First-principles data

r²SCAN predicts that As on O's site at the prismatic stacking fault on (11-20) in ZnO (P6<sub>3</sub>mc) (R = 1/2[1-101], q = -1) has a Bader charge of As (on the site nearest the fault plane) of -0.95 e, a distance from As to its nearest atom (on the site nearest the fault plane) of 2.312 Å, a Bader charge of As (far from the fault) of -0.93 e and a distance from As to its nearest atom (far from the fault) of 2.287 Å. r²SCAN gives As on Mo's site at the top of the slip by 1/2[1-11] on (110) in Mo (Im-3m) a Bader charge of As (on the site nearest the fault plane) of -0.86 e, a distance from As to its nearest atom (on the site nearest the fault plane) of 2.682 Å, a Bader charge of As (far from the fault) of -0.85 e, a distance from As to its nearest atom (far from the fault) of 2.747 Å and a relaxation volume (far from the fault) of -1.5 Å³. r²SCAN predicts that a native As interstitial (As<sub>i</sub>) in zincblende GaAs (F-43m) (charge +1, atom: As with 1 Ga at 2.30 Å and 2 As at 2.43 Å, part of the defect) has a Bader charge of As (ground state) of -0.20 e and a change in the Bader charge of As (from the perfect crystal) of 0.47 e. r²SCAN predicts that an As substitutional on Al (As<sub>Al</sub>) in α-Al<sub>2</sub>O<sub>3</sub> (charge -2, atom: As with 3 O at 2.00 Å, part of the defect) has a Bader charge of As (ground state) of 0.56 e. r²SCAN gives As on C's site at the single Shockley stacking fault (4,2) on (0001) in SiC (P63mc) (6H polytype, Zhdanov numbers counted towards the Si face, charge +1) a Bader charge of As (on the site nearest the fault plane) of -2.03 e, a distance from As to its nearest atom (on the site nearest the fault plane) of 2.195 Å, a Bader charge of As (far from the fault) of -2.02 e and a distance from As to its nearest atom (far from the fault) of 2.191 Å. r²SCAN gives As on W's site at the top of the slip by 1/2[11-1] on (112) in W (Im-3m) a Bader charge of As (on the site nearest the fault plane) of -0.79 e, a distance from As to its nearest atom (on the site nearest the fault plane) of 2.647 Å, a Bader charge of As (far from the fault) of -0.72 e, a distance from As to its nearest atom (far from the fault) of 2.757 Å and a relaxation volume (far from the fault) of -1.3 Å³. r²SCAN predicts that cleavage through a sheet of As on Rh sites in the (111) plane of Rh (Fm-3m) (4.0 As atoms/nm² (1 per 4 primitive surface cells), charge-neutral supercell, cleaved between atomic layers 2.19 Å apart, As on the relaxed cleavage surface) has a Bader charge of As of 0.11 e, a shortest As-Rh distance of 2.486 Å and a height of As above the outermost host atom of 0.02 Å. r²SCAN predicts that a vacancy of Ga next to interstitial H in CuAu-I ordered InGaAs2 (P-4m2) (In and Ga in alternate (001) planes (the real alloy is mostly random), charge -2) has a Bader charge of As (one atom 2.1 Å from the defect's centre) of -0.29 e, a Bader charge of As (mean over 2 atoms 2.5 Å from the defect's centre) of -0.57 e, a Bader charge of As (one atom 2.6 Å from the defect's centre) of -0.55 e, a Bader charge of Ga (one atom 3.7 Å from the defect's centre) of 0.68 e, a Bader charge of In (mean over 2 atoms 3.7 Å from the defect's centre) of 0.70 e and a Bader charge of In (mean over 2 atoms 4.0 Å from the defect's centre) of 0.68 e. r2SCAN (VASP) predicts that As on Si's site at the intrinsic stacking fault on (111) in Si (Fd-3m) (q = 0, including its carrier, as in heavily doped material) has a Bader charge of As (on the site nearest the fault plane) of -1.1 e, a shortest As-Si distance (on the site nearest the fault plane) of 2.428 Å, a displacement of As off its site (on the site nearest the fault plane) of 0.00 Å, a Bader charge of As (far from the fault) of -1.1 e, a shortest As-Si distance (far from the fault) of 2.426 Å and a displacement of As off its site (far from the fault) of 0.00 Å. r2SCAN (VASP) predicts that As on Al's site at the intrinsic stacking fault on (111) in AlSb (F-43m) (in the q = 0 charge state) has a Bader charge of As (on the site nearest the fault plane) of -0.1 e, a shortest As-Sb distance (on the site nearest the fault plane) of 2.797 Å, a displacement of As off its site (on the site nearest the fault plane) of 0.01 Å, a Bader charge of As (far from the fault) of -0.1 e, a shortest As-Sb distance (far from the fault) of 2.795 Å and a displacement of As off its site (far from the fault) of 0.00 Å. r²SCAN gives Al on Si's site next to As on Si's site in α-quartz SiO2 (P3221) (charge 0, atom: As with 4 O at 1.64 to 1.70 Å, part of the defect) a Bader charge of As (ground state) of 2.81 e. r²SCAN gives an As substitutional on Ga (As<sub>Ga</sub>) in monoclinic Ga<sub>2</sub>O<sub>3</sub> (charge 0, on the Ga site with 6 O at 1.94 to 2.07 Å, atom: As with 6 O at 1.91 to 2.38 Å, part of the defect) a Bader charge of As (ground state) of 1.80 e. r²SCAN predicts that As on Al's site at the intrinsic stacking fault on (111) in AlAs (F-43m) (charge 0) has a Bader charge of As (on the site nearest the fault plane) of 0.25 e, a distance from As to its nearest atom (on the site nearest the fault plane) of 2.607 Å, a Bader charge of As (far from the fault) of 0.25 e, a distance from As to its nearest atom (far from the fault) of 2.604 Å and a relaxation volume (far from the fault) of 9.2 Å³.